Calculated properties

We ran r²SCAN+rVV10 on HfReS₃Se (P3m1) and found that its electronic density of states near the Fermi level (within about 0.2 eV) is 0.439 states/eV per atom.